* Hf2Te6Ti, neutral Te-site vacancy (V_Te) (next to 3 Hf) in a sheet, 27-atom supercell: r²SCAN electronic DOS in a window of about ±0.4 eV centered on the Fermi energy 0.495 states/eV per atom
* Nb6WIr (Amm2): r²SCAN+SOC electronic DOS in a window of about ±0.4 eV centered on the Fermi energy 0.681 states/eV per atom
* CaIn4Pd (No. 63): HSE electronic DOS in a window of about ±0.4 eV centered on the Fermi energy 0.308 states/eV per atom
* In2NTiZn (No. 123): GGA-PBEsol electronic DOS in a window of about ±0.4 eV centered on the Fermi energy 0.711 states/eV per atom
* MoAl5 (R-3c): r²SCAN+rVV10 electronic DOS in a window of about ±0.4 eV centered on the Fermi energy 0.259 states/eV per atom
* Al3Rh2Ru (No. 123), neutral Al-site vacancy (V_Al) (14-fold site), 24-atom supercell: LDA electronic DOS in a window of about ±0.4 eV centered on the Fermi energy 0.521 states/eV per atom
* L10 IrNb, Mn atom occupying an Ir lattice site (Mn_Ir), substituted fraction x = 1/16: r²SCAN electronic DOS in a window of about ±0.4 eV centered on the Fermi energy 0.746 states/eV per atom, spin polarisation in the vicinity of the Fermi level -2.70 %, total spin moment per cell 3.222 μ_B, largest single-site spin moment (m_max) 3.763 μ_B
* Fe4HfMg (No. 216): r²SCAN electronic DOS in a window of about ±0.4 eV centered on the Fermi energy 0.787 states/eV per atom, spin polarisation in the vicinity of the Fermi level -48.17 %, largest single-site spin moment (m_max) 2.429 μ_B